1. Ir<sub>3</sub>TeSe<sub>5</sub> in Cm: r2SCAN Te–neighbour distance averaged over the 3 closest atoms 2.577 Å, Se–neighbour distance averaged over the 3 closest atoms 2.511 Å